First-principles data

formula; symmetry; functional; density of states within about 0.2 eV of the Fermi level [states/eV per atom]; mean Fermi velocity [10⁵ m/s]
TiWSi₂; Imm2; revPBE; 0.358; 5.274